Calculated properties

Q: What does HSE06 hybrid DFT give for cubic perovskite PTO (at 7.5 GPa)?
A: The theoretical bandgap is 2.64 eV.

Task: estimate the vdW-DF result for Rb2PtH6 (Fm-3m, No. 225).
Answer: modulus of rigidity (Hill average) 6.81 GPa, VRH-averaged elastic modulus E 17.66 GPa, second-order elastic constant C11 23.62 GPa, second-order elastic constant C12 9.78 GPa and second-order elastic constant C44 6.75 GPa

Task: estimate the DFT-LDA result for Co3Au3PdZn (P4mm, No. 99).
Answer: theoretical bandgap 0.00 eV

Q: What does PET-MAD-S 1.6 (machine-learned potential) give for cobalt digermanide (Cmce, No. 64) (-0.5% biaxial strain in the (001) plane)?
A: The energy relative to the unstrained structure is 0.572 meV/atom and the mean biaxial stress (tension positive) is -1.267 GPa.

Task: estimate the GGA-PBEsol result for ordered YTa0.5Nb0.5O4 (C2, No. 5) (+1.2% uniaxial strain along [100]).
Answer: theoretical bandgap 3.65 eV

Task: estimate the r2SCAN meta-GGA result for HfSn3O8 (P-42m, No. 111) (at 2 GPa).
Answer: lattice parameter a 5.024 Å, unit-cell edge length c 5.321 Å, crystal density 8.191 g/cm3, average nearest-neighbor distance 2.015 Å, shortest Hf–neighbor distance in the first coordination shell 2.070 Å and maximum first-shell Hf–neighbour separation r_max 2.070 Å

Q: What does MACE-MPA-0 (machine-learned potential) give for MnFeNi2 (Pmmm, No. 47)?
A: The bulk modulus is 153 GPa.

Q: What does GGA-PBEsol give for ordered Sn0.25Si0.75C (Amm2, No. 38)?
A: The lattice parameter a is 3.199 Å, the unit-cell parameter b is 6.418 Å, the unit-cell edge length c is 9.074 Å, the crystal density is 4.474 g/cm3, the average nearest-neighbor distance is 1.915 Å and the shortest Sn–neighbor distance in the first coordination shell is 2.073 Å.

Task: estimate the r2SCAN meta-GGA result for molybdenum trifluoride (R-3c, No. 167).
Answer: theoretical minimum direct energy gap 2.593 eV

Task: estimate the GGA-PBEsol result for body-centered cubic tantalum metal (at 12 GPa).
Answer: lattice parameter a 3.225 Å, crystal density 17.92 g/cm3, average nearest-neighbor distance 2.793 Å, shortest Ta–neighbor distance in the first coordination shell 2.793 Å, maximum first-shell Ta–neighbour separation r_max 2.793 Å and volume strain εV -5.044 %
In experiments on Ta (Im-3m) at ambient pressure, the density is 16.67 g/cm³ (polycrystal, machined from rod). In experiments on Ta (body-centered cubic, Im-3m) at ambient pressure, a = 3.303 Å (293 K).

Task: estimate the PET-MAD-S 1.6 (machine-learned potential) result for niobium phosphide (I41md, No. 109) (-3% biaxial strain in the (001) plane).
Answer: energy relative to the unstrained structure 30.11 meV/atom and mean biaxial stress (tension positive) -10.61 GPa

Task: estimate the DFT-LDA result for HfWO4 (P21/c, No. 14) (+1% uniaxial strain along [010]).
Answer: lattice parameter a 5.631 Å, unit-cell parameter b 4.854 Å, unit-cell edge length c 5.666 Å, crystal density 10.18 g/cm3, average nearest-neighbor distance 1.997 Å and shortest Hf–neighbor distance in the first coordination shell 2.036 Å

Task: estimate the r2SCAN meta-GGA result for Ti2N2O (Cmc21, No. 36).
Answer: formation energy from the elements -2.07 eV atom⁻¹

Q: What does GGA-PBEsol give for molybdenum monocarbide (F-43m, No. 216)?
A: The volume is 12.5 Å³/atom.

Q: What does GGA-PBEsol give for Na3SbAs2Cl2 (Fmm2, No. 42)?
A: The DOS within ~0.2 eV of EF is 0.376 states/eV per atom.

Q: What does DFT-LDA give for AgAuCuSn (P3m1) (-3% biaxial strain in the (0001) plane)?
A: The DOS within ~0.2 eV of EF is 0.406 states/eV per atom and the mean magnitude of the group velocity on the Fermi surface is 9.089 10⁵ m/s.